| formula | space group | case | theory | remark | electron band mass [mₑ] |
|---|---|---|---|---|---|
| WMoSe₂Te₂ | Imm2, no. 44 | +3% [001] uniaxial strain | PBE+D3(BJ) | - | 0.56 |
| YAl₄BN₆ | P3m1, no. 156 | - | rSCAN | - | 0.39 |
| Ba2SrTi3O9 | Pm | +0.8% biaxial strain in the (001) plane | PBE | - | 0.83 |
| Ca2ZrHfO6 | Fm-3m | - | mBJ | - | 0.65 |
| GeSnS₂Se₂ | - | ultrathin sheet, uniaxially strained by +1.2% along a shortest lattice vector | PBEsol | - | 0.37 |
| MgAl2HfO6 | P4/mmm | - | rev-vdW-DF2 | - | 0.36 |
| Pb₂SnTiO₆ | Pmm2, no. 25 | (001) plane strained biaxially by +1.6%, remaining dimensions unchanged | PBE | - | 0.83 |
| AlNbO₄ | I4₁/a, no. 88 | - | revPBE | - | 1.87 |
| Li₄SiGeO₆ | Cm, no. 8 | uniaxial strain ∥ [001]: +2.4%, transverse dimensions constant | PBEsol | - | 0.56 |
| MnZnO₃ | R32, no. 155 | +3% isotropic strain within the (0001) plane | LDA | doubtful | 3.15 |
| Ge₄SeS₃ | Pm, no. 6 | - | LDA | - | 0.25 |
| Zn₂SnGeO₆ | R3, no. 146 | - | PBE | - | 0.19 |